Computed values

DFT-PBEsol predicts that monoclinic Fe4CoMn [Pm] has a density of 8.627 g/cm³, a mean distance to the nearest neighbour of 2.407 Å, a lattice constant a of 2.408 Å, a lattice constant b of 3.938 Å, a lattice constant c of 6.846 Å and a β of the conventional cell of 90.04 °.
DFT-PBE predicts that tetragonal LiCu2 [I4/mmm] has a density of 5.876 g/cm³, a mean distance to the nearest neighbour of 2.532 Å, a lattice constant a of 3.035 Å and a mean distance from the Li site to its 14 nearest neighbours of 2.718 Å.
DFT-PBEsol predicts that tetragonal CrHfCN [P4/mmm] has a density of 10.26 g/cm³, a mean distance to the nearest neighbour of 2.166 Å, a lattice constant a of 3.063 Å, a lattice constant c of 4.426 Å and a mean distance from the Hf site to its 6 nearest neighbours of 2.181 Å.
DFT-PBE predicts that cubic In2O [Pn-3m] has a density of 6.010 g/cm³, a mean distance to the nearest neighbour of 2.225 Å, a lattice constant a of 5.139 Å and a mean distance from the In site to its 2 nearest neighbours of 2.225 Å. As measured, In2O (phase not stated) has a density of 6.99 g/cm³.
PBE+D3(BJ) predicts that MgGeO2 [P4mm] has a density of 3.624 g/cm³, a mean distance to the nearest neighbour of 2.002 Å, a lattice constant a of 3.774 Å, a lattice constant c of 4.149 Å and a mean distance from the Ge site to its 4 nearest neighbours of 2.095 Å.
DFT-PBE predicts that W3ZrGeSi7 [I4mm] has a density of 8.676 g/cm³, a mean distance to the nearest neighbour of 2.659 Å, a lattice constant a of 4.635 Å, a lattice constant c of 16.25 Å and a mean distance from the Zr site to its 10 nearest neighbours of 2.707 Å.
DFT-PBEsol predicts that Be2C [Fm-3m] (+1.5% uniaxial strain along [110]) has a density of 2.452 g/cm³, a mean distance to the nearest neighbour of 1.864 Å, a shortest distance from C to its first shell of neighbours of 1.864 Å, a longest distance from C to its first shell of neighbours of 1.888 Å and a mean transverse strain of -0.142 %. As measured, unstrained Be2C (Fm-3m) has a density of 2.4 g/cm³.
DFT-PBE predicts that hexagonal SnO2 [P6222] has a density of 3.611 g/cm³, a mean distance to the nearest neighbour of 1.944 Å, a lattice constant a of 6.020 Å, a lattice constant c of 6.624 Å and a mean distance from the Sn site to its 4 nearest neighbours of 1.944 Å. In experiments on SnO2 (cassiterite, P42/mnm), the density is 6.95 g/cm³ (single crystal).
DFT (LDA) gives ZnSb2 [Pa-3] a density of 7.300 g/cm³, a mean distance to the nearest neighbour of 2.713 Å, a lattice constant a of 6.550 Å and a mean distance from the Zn site to its 6 nearest neighbours of 2.713 Å.
DFT-PBEsol gives orthorhombic AuLi3Se2 [Cmme] a density of 4.207 g/cm³, a mean distance to the nearest neighbour of 2.379 Å, a lattice constant a of 7.660 Å, a lattice constant b of 8.148 Å, a lattice constant c of 9.505 Å and a mean distance from the Au site to its 2 nearest neighbours of 2.419 Å.
DFT-PBE gives trigonal SnPb2CGe2 [P3m1] a density of 6.994 g/cm³, a mean distance to the nearest neighbour of 2.496 Å, a lattice constant a of 4.233 Å, a lattice constant c of 10.56 Å and a mean distance from the Pb site to its 4 nearest neighbours of 2.654 Å.
DFT-PBEsol predicts that tetragonal Sn2ZrTiO6 [I4mm] has a density of 5.847 g/cm³, a mean distance to the nearest neighbour of 1.996 Å, a lattice constant a of 5.548 Å and a lattice constant c of 8.720 Å.